{"compound": "AgAsS", "space_group": "Pnma", "system": "(101) surface, ending in S over Ag", "method": "r2SCAN", "surface energy [J/m²]": 0.5}
{"compound": "polar orthorhombic hafnium(IV) oxide", "system": "Al–vacancy pair moving on the Hf sublattice, -5 charge state", "method": "RPA+ on HSE06's orbitals", "remark": "The guest and the vacancy have formal charges of one sign, so they may repel, and be kept together only by the definition; this method missed its lab check", "migration barrier (along [0 0 1]) [eV]": 2.48}
{"compound": "monoclinic ordered Sc0.25Al0.75N", "space_group": "Cm, monoclinic", "system": "Al monovacancy (V(Al)), site 2a at 0.24 0 0.9", "method": "r²SCAN with HSE06 band edges", "emission width at 300 K (electron capture at charge -1) [eV]": 0.46}
{"compound": "monoclinic zirconium(IV) oxide", "system": "Si–F complex (Si(Zr)–F(i))", "method": "HSE06", "remark": "Si_Zr–F_i can rearrange into a lower defect; F_i can rearrange into a lower defect", "binding energy (positive if they attract) (Si_Zr(0) + F_i(-1) → Si_Zr–F_i(-1)) [eV]": 0.90}
{"compound": "Ni5Zn2Al", "space_group": "I4/mmm", "system": "(101) surface, ending in half a plane of Zn over Ni and Al", "method": "r2SCAN", "work function [eV]": 4.4}
{"compound": "UO2Cl2", "space_group": "Pnma", "system": "S on Cl's site", "method": "r²SCAN with HSE06 band edges", "zero phonon line (hole capture at charge -1) [eV]": 2.11, "relaxation energy (hole capture at charge -1) [eV]": 0.64, "mean phonon energy (hole capture at charge -1) [meV]": 45, "lower bound on the Huang Rhys factor (hole capture at charge -1)": 14.4, "classical barrier to nonradiative capture (hole capture at charge -1) [eV]": 0.84, "emission peak if radiative (hole capture at charge -1) [eV]": 1.47}
{"compound": "rhombohedral Ca2Pd3Al(10-11)", "space_group": "R-3m, rhombohedral", "system": "outermost layer Ca, subsurface Pd2Al", "method": "r2SCAN", "work function [eV]": 2.1}
{"compound": "rock salt sodium bromide(110)", "system": "outermost layer NaBr, subsurface NaBr, from the bulk band edges", "method": "HSE06", "ionization potential [eV]": 7.1}
{"compound": "monoclinic Ge2SiAs3", "space_group": "C2/m, monoclinic", "method": "r²SCAN+rVV10", "calculated layer band gap [eV]": 1.74, "calculated layer least direct gap [eV]": 1.98}
{"compound": "AuRuF6", "space_group": "R-3", "system": "(11-20) surface, ending in F over F, F and AuRu", "method": "r2SCAN", "tensile surface stress averaged over directions [N/m]": 0.1}
{"compound": "zinc blende indium monophosphide", "space_group": "F-43m, cubic", "system": "H–H complex (H(i)–H(i))", "method": "HSE06", "net spin moment (charge +2) [μB]": 0, "net spin moment (charge 0) [μB]": 0}
{"compound": "hexagonal Ce3TiSb5(10-10)", "space_group": "P6_3/mcm, hexagonal", "system": "outermost layer Ce, subsurface Sb", "method": "r²SCAN+rVV10", "moment within spheres of topmost atoms (Ce) [μB]": 0.93}
{"compound": "cubic MgTiIrAl", "space_group": "F-43m, cubic", "system": "substitutional B impurity at the Al site (B(Al))", "method": "HSE06", "transition level above valence band (0/-1) [eV]": 1.09, "transition level below conduction band (0/-1) [eV]": 0.54, "transition level above valence band (-1/-2) [eV]": 1.31, "transition level below conduction band (-1/-2) [eV]": 0.32}
{"compound": "wurtzite gallium mononitride", "system": "diffusion of interstitial O, neutral", "method": "r2SCAN", "remark": "this method missed its lab check", "migration barrier (within the (0 0 1) plane) [eV]": 1.80}
{"compound": "C4H14MnN8O6", "space_group": "P-1", "system": "(121) surface, ending in H over H, O, H and CHNO2", "method": "r²SCAN+rVV10", "outer atoms move out from slab middle (H) [Å]": -0.02}
{"compound": "MgTiN2", "space_group": "I41/amd", "system": "(001) surface, ending in N over MgTi", "method": "r2SCAN", "surface energy [J/m²]": 1.3}
{"compound": "orthorhombic Nb2O2(SO4)3", "space_group": "Pna2_1, orthorhombic", "system": "H interstitial defect (H(i))", "method": "r²SCAN with HSE06 band edges", "zero phonon line (hole capture at charge 0) [eV]": 3.70, "relaxation energy (hole capture at charge 0) [eV]": 0.66, "mean phonon energy (hole capture at charge 0) [meV]": 111, "lower bound on the Huang Rhys factor (hole capture at charge 0)": 6.0, "classical barrier to nonradiative capture (hole capture at charge 0) [eV]": 3.46, "emission peak if radiative (hole capture at charge 0) [eV]": 3.03}
{"compound": "monoclinic Sc6GeTe5(10-1)", "space_group": "C2/m, monoclinic", "system": "outermost layer Sc, subsurface Sc4GeTe5", "method": "r2SCAN", "surface energy [J/m²]": 0.5}
{"compound": "triclinic MgMoO4·H2O", "space_group": "P-1, triclinic", "system": "substitutional Li impurity at the Mg site (Li(Mg))", "method": "r²SCAN with HSE06 band edges", "transition level above valence band (0/-1) [eV]": 1.97, "transition level below conduction band (0/-1) [eV]": 3.72}
{"compound": "wurtzite aluminium nitride", "system": "Ti interstitial defect (Ti(i))", "method": "HSE06", "transition level above valence band (+4/+3) [eV]": 0.76, "transition level below conduction band (+4/+3) [eV]": 4.84, "transition level above valence band (+3/+2) [eV]": 2.20, "transition level below conduction band (+3/+2) [eV]": 3.40, "transition level above valence band (+2/+1) [eV]": 3.90, "transition level below conduction band (+2/+1) [eV]": 1.70}
{"compound": "monoclinic ZrSe2S(100)", "space_group": "P2_1/m, monoclinic", "system": "outermost layer Se, subsurface S, from the bulk band edges", "method": "HSE06", "electron affinity [eV]": 4.5}
{"compound": "orthorhombic MgGaF5(010)", "space_group": "C222_1, orthorhombic", "system": "outermost layer half a layer of F, subsurface Ga, from the bulk band edges", "method": "r2SCAN", "electron affinity [eV]": 5.5}
{"compound": "trigonal Mn4B2S6O25(10-11)", "space_group": "P-3, trigonal", "system": "outermost layer O (out of MnO3), subsurface half a layer of O, S, MnO2 (out of MnO3) and O, from the bulk band edges", "method": "HSE06", "electron affinity [eV]": 2.2}
{"compound": "inverse spinel magnesium orthostannate", "space_group": "Imma, orthorhombic", "system": "substitutional Cl impurity at the O site (Cl(O)), site 8h at 0 0.02 0.24, in the growth that favours it most", "method": "r²SCAN with HSE06 band edges", "remark": "further charges may be stable", "formation energy with Fermi level in mid gap [eV]": 0.62}